{"compound": "ordered Hf₀.₅Ti₀.₅O", "space_group": "R3̄m", "system": "at 10 GPa", "method": "DFT (PBEsol)", "average volume per atom [Å3/atom]": 10.0}